## 3C-SiC [F-43m, #216], substitutional Na on the C site (Na_C), defect charge +3, Na in a relaxed off-site position, scattering by free carriers excluded
PBEsol (partly with r²SCAN force constants) + T-matrix and Boltzmann transport results
remark: the same calculation in r2SCAN missed its lab check on dopants that give free carriers; the defect's scattering is probably a little low; rough, as it's largely extrapolated to long waves; from a small supercell, whose images affect the defect strongly; rough, as a distortion around the defect is nearly unstable
phonon heat conductivity for 1 × 10²¹ defects per cubic centimeter at room temperature: 36.5 W/(m·K)